Computed values

formula & case & theory & Fe Bader charge [e] & combined Bader charge of the ligands [e] & outward displacement of the Fe atom [Å] & d$_{min}$(Fe–surface) [Å] & residual coordination number of the Fe atom to the surface \\
\hline
FeCl$_{2}$ surface with (10$\bar{1}$4) orientation & top Fe atom (originally bonded to 5 Cl) carrying 2 CO, in-plane supercell area: 1.50 nm2 & r2SCAN+rVV10 & 1.11 & -0.12 & 0.78 & 2.30 & 4 \\